Simulation summary

We ran M06-HF on SrPtO3 (space group P6322) and found that its calculated energy gap is 10.84 eV.

We ran GW (G0W0 from r2SCAN) on 2H delafossite YCuO$_2$ and found that its calculated energy gap is 3.65 eV. In experiments on YCuO2 (phase not stated), the optical gap is 3.5 eV.

When Cl (space group #64) is calculated with r2SCAN+D3(BJ), the calculated energy gap is 2.72 eV.

When FePt$_2$Ni$_6$ (space group #12) is calculated with r²SCAN, the calculated energy gap is 0.00 eV.

When Rb$_2$O (space group #141) is calculated with GAM, the calculated energy gap is 0.00 eV.

We ran M06-SX on GaSe (space group #216) and found that its calculated energy gap is 0.00 eV. Measurements on GaSe (layered) find a band gap of 2.05 eV.

We ran WC on Sc4RhPt2Pd (space group R-3m) and found that its calculated energy gap is 0.00 eV.

When C$_3$H$_5$N$_9$ (space group #2) (at 4.5 GPa) is calculated with DFT-LDA, the calculated energy gap is 2.94 eV.

When CuSiF$_6$ (space group #2) (on the lattice of CuGeF6) is calculated with r²SCAN, the calculated energy gap is 1.10 eV.

When Ba$_5$AuZn$_4$ (space group #123) (-0.75% uniaxial strain along [100]) is calculated with HSE, the calculated energy gap is 0.00 eV.

When CCl$_3$F$_3$Ge (space group #12) is calculated with B3PW91, the calculated energy gap is 6.59 eV.

When C$_2$N$_4$O$_4$Te$_3$ (space group #15) (at 3 GPa) is calculated with HSE06+D3, the calculated energy gap is 0.83 eV.

When RbVBr6 (space group F-43m) (on the lattice of CsVBr6) is calculated with HSEsol, the calculated energy gap is 1.41 eV.

We ran r²SCAN on Sr$_2$ZrBiO$_6$ (space group #14) (-0.75% uniaxial strain along [010]) and found that its calculated energy gap is 0.00 eV.

We ran PBE0 on GaAlS3 (space group Cmc21) (-0.75% biaxial strain in the (010) plane) and found that its calculated energy gap is 4.37 eV.

We ran SCAN0 on AgAlGeS4 (space group I-4) (-1% uniaxial strain along [001]) and found that its calculated energy gap is 4.14 eV.